Calculations on aqueous [Bi(C2H3O2)(OH)(H2O)4]⁺ (pentagonal pyramidal, singlet, ligand bound by 1 carboxyl O; ligand, in any protonation state: acetate) with B3LYP-D4/C-PCM with no outer waters yield a Bi–O(carboxyl) bond length of 2.360 Å, a length of the Bi–O(H) bond of 2.120 Å, a d_min(Bi–OH2) of 2.440 Å and a maximum Bi–O distance to coordinated water of 2.609 Å.